Simulation summary

crystal	space group	system	method	result
orthorhombic BaCoFO₄P	P2₁2₁2₁	-	r2SCAN+U	maximum atomic magnetic moment μ_max 2.58 Bohr magnetons; Js 0.00 T; energy of the lowest non-ferromagnetic order relative to the ferromagnetic state -4 meV per magnetic atom
huntite-type gadolinium gallium borate	-	-	r2SCAN, with HSE06's ε∞	ε(0) 16.5
rhombohedral As₂CaSn₂	R-3m	-	r2SCAN+rVV10	formation energy per atom -0.63 eV atom⁻¹
cubic HfRu₂Zr	Fm-3m	-	r²SCAN	mass per unit volume 11.47 g/cm3; E_compound − E_competing phases 1 meV atom⁻¹; cohesive energy 6.95 eV atom⁻¹; DOS at EF 0.19 per eV per atom
rhombohedral C₂TaTi	R-3m	-	r²SCAN	formation energy per atom -0.90 eV atom⁻¹
hexagonal Hf₅Sn₃ (10-10) surface	P6₃/mcm	-	r²SCAN	surface energy σ 1.58 J/m2
cubic Mg₄P₆Rh₇	Im-3m	-	r2SCAN+rVV10	total magnetic moment per atom 0.00 μB per atom
hexagonal RuScSi	-	-	linear response in r2SCAN	dimensionless e-ph coupling constant 0.34
Ca2PCl	R-3m	(10-14) surface	r2SCAN+rVV10	surface energy σ 0.59 J/m2
tetragonal AlCo₄Mn₃	I4/mmm	-	r2SCAN+DMFT at 600 K with a fixed double counting	relative resistivity variation (assumed scattering rate 1/τ → 0.1/τ) 3 %; S²σ (paramagnetic, DMFT, T = 600 K) 1.8 μW/(cm K²); electronic contribution to the thermal conductivity at 600 K (DMFT) 9.65 W m-1 K-1
tetragonal Ga₂PSb (110) surface	I-42d	-	r²SCAN	valence band maximum below the vacuum level 5.09 eV
Ta3Ru4Cu	Im-3m	-	r²SCAN	shear modulus G 113 GPa; elastic modulus (E) 298 GPa
orthorhombic BaCuSn₂ (131) surface	Cmcm	-	GGA-PBEsol	vacuum work function 3.41 eV
Mn6Co6Ga3Ge	R-3m	(11-26) surface	r²SCAN	vacuum work function 4.24 eV
tetragonal Ba₄Bi₃O₁₀	I4/mmm	-	r²SCAN	cell volume per atom 17.4 A^3/atom
tetragonal Fe₈Ni	I4/mmm	-	r2SCAN+DMFT at 600 K with a fixed double counting, paramagnetic, with an assumed rate for phonons	dc resistivity ρ at T = 600 K (DMFT) 69 μΩ-cm; Seebeck coefficient S at T = 600 K from dynamical mean-field theory 0.0 μV K⁻¹
Hf5Al3C	P63/mcm	(11-20) surface	r²SCAN	vacuum work function 4.51 eV
monoclinic CdHg₂Te₃	Cc	-	HSE	calculated E_gap 0.48 eV
rhombohedral CdGa₄P₄S (11-20) surface	R3m	-	r²SCAN	surface energy σ 0.78 J/m2
tetragonal Mo₃Ta₅	P4/mmm	-	the Boltzmann equation for a metal (r2SCAN, scaled by Ziman's formula, with PBEsol's spin-orbit correction)	phonon contribution to the resistivity at 77 K from Ziman's formula with the r2SCAN functional and any spin-orbit coupling (SOC) correction 1.90 μΩ-cm
Ba4Sn2Bi5	P2/m	(001) surface	r2SCAN+rVV10	vacuum work function 3.58 eV
rhombohedral Bi₄STe₅	R-3m	temperature: 600, bands: hse06, carriers: holes, doping: 19	AMSET without the carriers' screening of phonons (r2SCAN's bands fitted to HSE06's, with spin-orbit coupling)	AMSET thermopower at 600 K for 10¹⁹ cm⁻³ hole doping 27 μV K⁻¹; AMSET-calculated p-type power factor maximized over carrier concentration at 600 K 9.5 μW/(cm K²); peak thermoelectric power factor (PF) for holes along the most favorable axis calculated with AMSET at 600 K 12.6 μW/(cm K²); p-type power factor anisotropy at 600 K (AMSET, best-axis peak over worst-axis value at the same doping) 3.5; figure of merit zT at 600 K and optimal hole doping, using an assumed value of κl 0.42
monoclinic Lu₂MoO₆ (42-1) surface	C2/c	-	r²SCAN	surface energy σ 0.88 J/m2
tetragonal AgI₄K₅	I4/mmm	-	HSE	calculated smallest direct gap 2.39 eV
MnO2	I4/m	-	Boltzmann equation in r2SCAN+U	off-diagonal share of the phonon thermal conductivity at 300 K in an r2SCAN+U BTE calculation 0.37 %; average phonon linewidth-to-frequency ratio at 300 K from the Boltzmann transport equation with r2SCAN+U 0.43 %
triclinic AsCdIn₃Te₄	P1	-	r²SCAN	mass per unit volume 5.58 g/cm3; E_compound − E_competing phases 8 meV atom⁻¹; cohesive energy 2.72 eV atom⁻¹
Ba4TiNb9O18	P4/mmm	(100) surface	r²SCAN	surface energy σ 1.31 J/m2
trigonal AlSiTe₃	P-31m	-	vdW-DF-cx	total magnetic moment per atom 0.00 μB per atom
monoclinic O₈Pb₂Ti₃	Cm	-	DD-r2SCANH with spin-orbit coupling	calculated E_gap 3.30 eV
cubic Al₁₂Mg₁₆Ti	I-43m	spin-restricted	r²SCAN	mass per unit volume 2.26 g/cm3; cohesive energy 2.62 eV atom⁻¹; DOS at EF 0.436 per eV per atom
orthorhombic Ag₄STe₅	Pmmn	-	r²SCAN	cell volume per atom 28.0 A^3/atom
tetragonal AgAlCdTe₃	I-42d	-	r²SCAN	formation energy per atom -0.47 eV atom⁻¹